Mo$_2$W$_4$LiNa$_3$Se$_8$ [P$\bar{1}$, triclinic] by r²SCANh -> energy of formation -0.8 eV per atom
tungsten chromium technetium silicide (W$_3$CrTc$_8$Si$_4$) [Pm$\bar{3}$m, cubic] by r2SCAN meta-GGA -> energy of formation -0.3 eV per atom
titanium niobium sulfide (TiNb$_2$S$_6$) [P$\bar{3}$m1, trigonal] by DFT-LDA -> energy of formation -1.2 eV per atom
lithium gallium nitride (Li$_3$GaN$_2$) [Ia$\bar{3}$, cubic] by r2SCAN meta-GGA -> energy of formation -0.7 eV per atom
Ag3Pt3O8 [P41212] by r2SCAN meta-GGA -> energy of formation -0.5 eV per atom
Hf$_4$AsN$_4$Te [P$\bar{3}$m1, trigonal] by r2SCAN meta-GGA -> energy of formation -1.6 eV per atom
lithium magnesium tin phosphide (Li$_2$Mg$_3$SnP$_4$) [I$\bar{4}$2m, tetragonal] by r2SCAN meta-GGA -> energy of formation -0.6 eV per atom
bismuth niobium selenide (Bi$_6$Nb$_5$Se$_{16}$) [Cm, monoclinic] by r²SCAN+rVV10 -> energy of formation -0.7 eV per atom
Sc5ZnSb3 [P63/mcm] by r²SCAN+rVV10 -> energy of formation -0.9 eV per atom
Ti$_6$BiLa$_5$Sb$_6$O$_{36}$ [C2, monoclinic] by HSE06 hybrid DFT -> energy of formation -2.6 eV per atom
La$_2$In$_3$Pb$_5$ intermetallic [Cmmm, orthorhombic] by r2SCAN meta-GGA -> energy of formation -0.4 eV per atom
Cu$_2$BaTeSe [Pnma, orthorhombic] by HSE06+D3 -> energy of formation -1.1 eV per atom